Fe2Pt3 [R-3m] (under biaxial strain of -1.5% in the (0001) plane) was studied in EAM (force field), where its strain energy Es equals 6.876 meV/atom and its average in-plane normal stress (+ tensile, − compressive) equals -5.445 GPa.
In the lab, AuGa2 (Fm-3m) shows a Debye temperature of 196 K (fluorite). AuGa2 [Fm-3m] was studied in DFT-PBE, where its elastic stiffness coefficient c44 equals 17.39 GPa, its Poisson's ratio (Voigt–Reuss–Hill average) equals 0.398, its speed of sound (longitudinal, polycrystalline) equals 2.957 km/s, its transverse wave speed cT in a polycrystalline solid equals 1.217 km/s and its ΘD (elastic) equals 150.1 K.